Calculated properties

Within r²SCAN+D3(BJ), Pt5S2Se6Te2 (P1) is found to have a cell length a of 3.752 Å, a length of lattice vector b of 5.239 Å and a lattice constant c of 16.36 Å.